{"compound": "cubic ruthenium aluminide (110)/orthorhombic calcium titanate (100)", "method": "r2SCAN+rVV10", "d_min (film–substrate) [Å]": 1.83, "dipole-induced potential shift at the interface [eV]": 0.717}
{"compound": "palladium(111) on top of potassium magnesium fluoride (110) (cubic perovskite structure)", "method": "r2SCAN+rVV10", "remark": "this method failed a lab check: a work of adhesion's change between two substrates", "work of separation [J m⁻²]": 0.570, "min(W_sep, 2γ_metal) [J m⁻²]": 0.568, "equilibrium wetting angle θ_eq [degrees]": 134}